DFT results

| compound | space group | method | remark | net magnetic moment μ [μ_B/atom] |
|---|---|---|---|---|
| RbMn6Ge2 | P4/mmm, tetragonal | DFT-r2SCAN | the magnetic order is undecided | 0.0 |
| V2CdC | P-3m1, trigonal | DFT-r2SCAN | - | 0.0 |